Computed values

Within PBE, Re3B (rhenium boride) [#63] (uniaxial strain ∥ [100]: -0.8%) is found to have a density of states within about 0.2 eV of the Fermi energy of 0.561 states/eV per atom and a uniaxial stress (+ tensile, − compressive) of -3.494 GPa.